crystal; space group; case; theory; result
Mo₈Cr₂Ta; C2/m; -; r²SCAN; "density 10.51 g/cm³; mean distance to the nearest neighbour 2.649 Å; lattice constant a 12.86 Å; lattice constant b 4.398 Å; lattice constant c 6.795 Å; β of the conventional cell 120.1 °"
Hf₂TaS₃Se₃; Cm; -; vdW-DF-C09; density of states within about 0.2 eV of the Fermi level 0.334 states/eV per atom
Ta₂AgNaN₄; P1; at 8 GPa; PBEsol; computed band gap 1.20 eV
CSe₂; P4₂/mnm; at 1 GPa; r2SCAN0; computed band gap 3.66 eV